Computed values

harmonic transition-state theory on RPBE//rev-vdW-DF2 predicts that scission of AlF2* into AlF* and F* on γ-TiAl(110) terminated by Al has a log10 of the forward rate constant in s⁻¹ at 200 °C of 7.0, a log10 of the forward rate constant in s⁻¹ at 300 °C of 8.1, a log10 of the forward rate constant in s⁻¹ at 400 °C of 8.8 and a log10 of the backward rate constant in site⁻¹ s⁻¹ at 300 °C and unit coverages of 11.6. ωB97X-D3(BJ) predicts that gaseous Ta(OMe)2⁻ (triplet, anion of: dimethoxotantalum) (remark: a ground state's spin is unsure) has a Hirshfeld atomic charge of Ta of -0.31 e, a partial charge on each coordinated methoxy group in the Hirshfeld scheme of -0.35 e, a Hirshfeld spin population on the Ta atom of 2.01 and a net Hirshfeld spin per methoxy fragment of -0.01. rev-vdW-DF2 predicts that SiN(CH3)2 adsorbed on Ru/Si-terminated CsCl-type RuSi(110) (remark: this method missed its lab check) has a formation energy referenced to gas-phase CH4, NH3, SiH4 and H2 of 0.34 eV. r2SCAN+rVV10//rev-vdW-DF2 predicts that the reaction Ru(PhEt)(chd)* → Ru(cyclo[C(CH2CH2)CHCHCHCHCH])(chd)* + H* on Ru(10-15) (PhEt: ethylbenzene, chd: 1,3-cyclohexadiene) (remark: this method puts whole depositions too far uphill; a bond is so stretched that an adsorbate may be little more than its pieces) has a reaction energy E_rxn, non-interacting separate adsorbates of 0.00 eV. r²SCAN predicts that monoclinic (P21/c) HfO2 with Y on 6.25% of the cation sites and compensating vacancies on 1.56% of the O sites (clamped to the polar phase's (001) plane at -1% biaxial strain, in its own lowest orientation, one quasi-random Hf30Y2O63 cell) (remark: not checked against measurements) has an average clamped static dielectric constant of 17.1, a static ε^S33 in the film frame, long axis along the normal and twofold axis in the plane of 14.8, an average ion-clamped dielectric constant ε∞ of 4.51, a smallest principal static relative permittivity, strain-clamped of 14.4, a middle eigenvalue of the static dielectric tensor at fixed strain of 18.2 and an ε_max^S (static, largest principal value) of 18.6. LAK on r2SCAN geometries gives an In atom (bonded to 5 O; to 6 O without the defect; 2.55 Å from the defect) at an O vacancy holding one H (charge +1; as H on metal; the missing O was bonded to 1 In, 1 Ga and 1 Zn; nearest metals Ga at 1.9 Å, Zn at 2.3 Å, In at 2.6 Å, Zn at 3.0 Å and In at 3.5 Å) in amorphous In-Ga-Zn oxide (In:Ga:Zn = 4:2:3) (remark: such values missed their lab check, which had only other elements; a learned potential made the glass; the sign means little, as η is near 1) a ¹¹⁵In quadrupolar coupling constant C_Q of -170 MHz. ωB97M-V//ωB97X-D3(BJ) predicts that the gas-phase dissociative ionization e⁻ + SiF2(OiPr) → SiF2 + OiPr⁺ (rearranged) + 2 e⁻ (remark: not checked against measurements; unsure, as CCSD(T) disagrees) has a thermochemical threshold Eth(0 K) of 8.27 eV. HSE06 on r2SCAN geometries predicts that a Ga atom (bonded to 4 O; 3.56 Å from the defect) at interstitial H (charge -1; as a hydroxyl; nearest metals Zn at 2.5 Å, Zn at 2.5 Å, Zn at 3.2 Å, Ga at 3.6 Å and In at 3.6 Å) in InGaZnO4 in a low-density amorphous state at 4.75 g/cm³ (remark: such values missed their lab check; a learned potential made the glass; metals trap two of the electrons, and in HSE06 such forms are almost never as stable as charge +1; the sign means little, as η is near 1) has a ⁷¹Ga C_Q of -14.5 MHz. r2SCAN+rVV10//rev-vdW-DF2 gives the reaction Al(CH3O)I* → Al(CH3O)* + I* on Al-terminated Al3Ta(110) (remark: this method puts whole depositions too far uphill) a reaction energy E_rxn, non-interacting separate adsorbates of 0.77 eV. RPBE//rev-vdW-DF2 predicts that CHCHN_ads → C2H2_ads + N_ads on silicon-terminated NiSi2(111) (remark: not checked against measurements) has a reaction energy E_rxn, non-interacting separate adsorbates of 1.16 eV. B2GP-PLYP-D3(BJ)//ωB97X-D3(BJ) gives gaseous VO2(OH) (name: hydroxodioxovanadium) (remark: not checked against measurements; the double hybrid and the other functionals disagree; spin-contaminated) an IP_vert of 12.18 eV and an adiabatic ionization energy (AIE) of 11.39 eV. B2GP-PLYP-D3(BJ)//ωB97X-D3(BJ) gives gaseous SiH2ClBr (name: bromochlorosilane) an IP_vert of 11.08 eV and an adiabatic ionization energy (AIE) of 10.66 eV. r2SCAN+SOC predicts that tetragonal HfAg [P4/nmm] (r2SCAN structure) has an a-axis ρ₀λ figure of merit in the constant-mean-free-path approximation of 12.2 ×10⁻¹⁶ Ω m², a (ρ₀λ)_c, constant mean free path of 19.6 ×10⁻¹⁶ Ω m² and a ρλ product (constant mean free path, from the direction-averaged conductivity) of 14.0 ×10⁻¹⁶ Ω m². r2SCAN on r2SCAN+rVV10 geometries gives Mg-doped 180° (010) domain wall (Mg on the Hf site) in the polar orthorhombic Pca2_1 phase of HfO2 (with the tetragonal pattern reversed and the polar layers in register, which is locally Pbca, charge -2, defect at (0, 0, 0) of the non-polar parent's cell, one defect per 53 Å² of wall, wall moving with oxygen crossing the cation plane) (remark: not checked against measurements) a pristine-wall migration barrier for the same area of wall of 0.856 eV. r2SCAN+rVV10 predicts that GaN(0001) with 75% of the surface Ga atoms terminated by OH and 25% by H2O, after adsorption of 1.9 HCl/nm² (1.05 nm² cell) (remark: a rebuilt layer, which a real surface needn't reach; the polar slab has an unscreened field; the starting surface has a lower form) has an avg. Bader partial charge prior to modification, surface N binding 1 added H of -1.66 e, a mean atoms-in-molecules (AIM) Bader charge after the modification for surface N having 1 added H in its coordination shell of -1.49 e, a mean d(N–Ga) of intact back bonds, pre-modification, surface N receiving 1 added H of 1.939 Å and a mean interatomic distance along intact N–Ga back bonds in the modified surface, for surface N binding 1 added H of 1.946 Å. r²SCAN predicts that heavily Sb-doped ZnO (P6₃mc) at a doping level of 5.9×10²⁰ cm⁻³ (1.39% of Zn replaced) (periodic array of neutral dopants, at the undoped r2SCAN lattice, site symmetry 3m, no spin-orbit coupling) (remark: not checked against measurements; another form is close in energy, and other methods may prefer it) has a doped-to-undoped band velocity ratio at the Fermi surface, corrected for supercell band folding of 0.93, a Fermi-surface spectral weight of the unfolded band of 85 %, a fraction of the band's weight on antimony at the Fermi surface of 3.1 % and a host band weight on the substitution site before doping (at the Fermi surface) of 0.6 %. PBEsol predicts that manganese-doped tetragonal HfO2 (space group P42/nmc) with Mn on 3.12% of its cation sites and compensating vacancies on 1.56% of its O sites (stress-free, one quasi-random Hf31MnO63 cell) (remark: not checked against measurements) has a shortest pseudocubic lattice parameter of 5.054 Å, a second-longest pseudocubic lattice parameter of 5.074 Å and a pseudocubic long-axis length of 5.158 Å. transition-state theory on HSE06-D3(BJ)//r2SCAN+rVV10 gives the reaction W(CO)6 → W(CO)5* + CO at a full inhibitor layer of (dimethylamino)trimethylsilane (bound by SiMe3(NMe2) + H* → SiC3H9* + C2H7N; 2.7 per nm²) on non-crystalline Al2O3 with 7.2 surface OH groups per square nanometer (1.11 nm² cell, gas at 10 Pa) (remark: not checked against measurements; one patch of a glass that a learned potential made; the slab has a lower form; with estimated vibrations) a log10 of the net turnover frequency in s⁻¹ at 150 °C, neglecting competing reactions of -30.2, a log10 of the net turnover frequency in s⁻¹ at 250 °C, neglecting competing reactions of -24.6 and a log10 of the net turnover frequency in s⁻¹ at 350 °C, neglecting competing reactions of -20.7. PBE0-D3(BJ) on r2SCAN+rVV10 geometries gives one Kr atom in hydrogenated amorphous silicon nitride (SiN:H) with 20% H (modelled as Si44N62H26) (at one cell's bottleneck, in a ring of 8 Si and 8 N atoms, centred 1.32 Å from the nearest atom of the undisturbed glass, closest contact Kr to H 2.33 Å) (remark: not checked against measurements; the glass is a bond-switching model) an energy barrier for permeation from the gas phase to the highest saddle point on the most favourable path through the glass of 3.34 eV and a percolation barrier for diffusion through the glass, measured from the deepest site of 2.97 eV. r²SCAN gives InGaZnO4 (R3m) with H on 1.56% of the O sites (7.7×10²⁰ cm⁻³) (crystal with Ga and Zn in separate layers, periodic array of neutral dopants, site beside 1 Ga and 3 Zn, at the undoped r2SCAN lattice, no spin-orbit coupling) (remark: not checked against measurements; the Fermi level is uncertain) a Fermi energy EF above the conduction-band minimum (CBM) of 0.877 eV. r2SCAN+rVV10 predicts that dichlorobis(cyclopentadienyl)hafnium adsorbed on a full inhibitor layer of butanethiol (bound by BuSH → C4H9S* + ½ H2; 6.1 per nm²), less one molecule per cell, on clean (111) facet of Cu (1.48 nm² cell) (remark: not checked against measurements) has an energy of molecular adsorption, with negative values meaning bound of -0.63 eV. B2GP-PLYP-D3(BJ)//ωB97X-D3(BJ) gives gaseous GaMe2(iPr) (name: isopropyldimethylgallium) an IP_vert of 8.68 eV. HSE06-D3(BJ)//r2SCAN+rVV10 with a CCSD(T) cluster correction predicts that the etch step (*Ge)2(*GeCl)GeCl + MeOH(g) → (*Ge)2(*GeCl)Ge(OCH3) + HCl(g) (MeOH replacing Cl) on Ge(100)-(2×1), with one Cl on each dimer atom (1.28 nm² cell) (remark: not checked against measurements) has an adsorption energy ΔE_ads of the unreacted species (more negative = more strongly bound) of -0.30 eV, a ΣE(isolated products) − ΣE(isolated reactants) of 0.41 eV, an energy of the adsorbed products relative to the separated reactants of 0.18 eV and an E_des of the gaseous product of 0.23 eV. r2SCAN + Landauer transport gives the Cu(111)/Ru(10-10) interface (fcc/hcp) (listed from the bottom up, matched at 10:5 surface cells, strained by up to 1.8%, each crystal's close-packed rows turned from the last one's by 19°) (remark: this method missed its lab check; an idealized interface) a specific resistance of 1.03 fΩ m², a 1 − T̄ for electrons incident from the lower Cu (T̄ = mean transmission probability) of 50.8 %, an average reflection probability R for electrons incident from the upper Ru side of 61.9 % and an areal Landauer conductance of 0.5468 ×10¹⁵ S/m². CCSD(T)//ωB97X-D3(BJ) predicts that the gas-phase dissociative ionization e⁻ + Ga(vinyl)3 → Ga(vinyl)2 + C2H3⁺ + 2 e⁻ (remark: not checked against measurements) has a thermochemical threshold Eth(0 K) of 12.34 eV. r2SCAN molecular dynamics predicts that one impact of a neutral 35 eV Ar atom on rearranged a-Si3N4 slab with NH2 and NH species (incident along the normal, aimed at a point 0.1 Å from the middle of the widest gap between the top atoms, on a line that passes 1.87 Å from H 2.1 Å below the top and 0.54 Å from N 3.1 Å below the top, slab at 0 K, depths below the host's highest atom, negative above it) (remark: one trajectory, not a mean; a learned potential made the glass) has a distance of the incident particle from the nearest target atom 42.4 fs into the simulation of 2.26 Å, a distance of the incident particle from the nearest target atom 96.5 fs into the simulation of 1.96 Å, a distance of the incident particle from the nearest target atom 208.5 fs into the simulation of 2.37 Å, a distance of the incident particle from the nearest target atom 254.4 fs into the simulation of 2.20 Å and a distance of the incident particle from the nearest target atom 313.1 fs into the simulation of 2.76 Å. optB88-vdW//rev-vdW-DF2 gives the reaction MoO2Cl2* + SiH3* → MoO2Cl* + SiH3Cl* on Mo/Si-terminated tetragonal MoSi2(110) (remark: this method puts whole depositions too far uphill) a reaction energy E_rxn, non-interacting separate adsorbates of 0.23 eV. r²SCAN predicts that an O atom (bonded to 1 In and 2 Ga at 1.85 to 2.22 Å) in amorphous indium gallium zinc oxide with an atomic ratio of In:Ga:Zn = 1:3:2 (defect-free, quenched sample 7) (remark: such values missed their lab check; a learned potential made the glass) has an electric quadrupole coupling constant C_Q of the O-17 nucleus of 3.04 MHz and an asymmetry ηQ of the quadrupole coupling tensor of 0.14. r2SCAN+rVV10 predicts that SrHfO3 with the perovskite structure ((001) film at +3% biaxial strain, space group Pnma, pseudocubic axes a ≤ b) (remark: not checked against measurements) has a unit-cell dimension a of 4.198 Å, a unit cell parameter b of 4.198 Å, a c lattice parameter of 4.006 Å, a formula unit volume Vfu of 70.59 Å3 and a mean octahedron–anion–octahedron bond angle of 159.1 degrees. ωB97M-V//ωB97X-D3(BJ) predicts that the gas-phase dissociative ionization e⁻ + MeSO3H → CH3SO3⁺ (rearranged) + H + 2 e⁻ (parent molecule: methanesulfonic acid) (remark: not checked against measurements) has a thermochemical threshold Eth(0 K) of 13.17 eV. r²SCAN predicts that one impact of a neutral 25 eV Ar atom on clean m-HfO2(-111) (incident along the normal, aimed at a point 0.1 Å from the highest Hf atom, on a line that passes 1.69 Å from O at the top and 0.10 Å from Hf 0.9 Å below the top, slab at 0 K, at the moment of the greatest force on the projectile) (remark: not checked against measurements; one trajectory, not a mean) has a potential energy relative to the slab at rest and the projectile at infinity of 20.63 eV. rev-vdW-DF2 predicts that the reaction 3 RhSi(s) + SiH4(g) → Rh3Si4(s) + 2 H2(g) (remark: not checked against measurements) has a reaction energy (electronic) of -0.26 eV, a reaction free energy ΔG(T = 200 °C, pi = 1 bar for each gas) of -0.77 eV, a reaction free energy ΔG(T = 300 °C, pi = 1 bar for each gas) of -0.87 eV and a reaction free energy ΔG(T = 400 °C, pi = 1 bar for each gas) of -0.97 eV.